{"formula": "hexagonal Zr₄C₂AsSe", "sg": "P6̄m2, no. 187", "case": "on the lattice of Ti4C2AsSe", "xc": "GAM", "DOS near EF (about ±0.2 eV) [states/eV per atom]": 0.338}